First-principles data

Task: estimate the PBE with saddles result for a layer of TiN (thickness 2 nm) with Cl atoms along the Σ = 5 (310) CSL boundaries.
Answer: log₁₀(tf/h) 7.96, Cu solution energy 1.66 eV, migration barrier of copper 0.529 eV and grain boundary energy -0.734 J/m2